Simulation summary

[Ca(HPO<sub>4</sub>)(H<sub>2</sub>O)<sub>7</sub>] (solvent: water), dodecahedral, singlet, ligand bound by 1 phosphoryl O, protonated at phosphoryl O; ligand, in any protonation state: phosphate; B3LYP-D4/C-PCM with no outer waters; bond length from Ca to the ligand's phosphoryl O 2.406 Å; length of the shortest Ca–OH₂ bond 2.429 Å; maximum Ca–O(water) bond length 2.602 Å